Simulation summary

compound  space group  theory  result
Sr4As2O  I4/mmm  r2SCAN+rVV10  density ρ 4.52 g/cm³; decomposition energy (negative if stable) -43 meV/atom; cohesive energy 4.27 eV per atom
SiTe  R3m  r2SCAN+rVV10  density ρ 5.20 g/cm³; decomposition energy (negative if stable) 317 meV/atom; cohesive energy 3.41 eV per atom; total density of states (TDOS) at E_F 0.03 per eV per atom